DFT results

Within r2SCAN meta-GGA, ZrPaSrKO₆ (P2₁, no. 4) is found to have a net magnetic moment of 0.00 μB per atom.
Within r2SCAN meta-GGA, KAsF₆ (R3̄, no. 148) is found to have a net magnetic moment of 0.00 μB per atom.
K3Cu3As2S6 (P-1) was studied in HSE06 hybrid DFT, where its net magnetic moment equals 0.00 μB per atom.
Within r2SCAN meta-GGA, MgVRuIr (Pmma) is found to have a net magnetic moment of 0.00 μB per atom.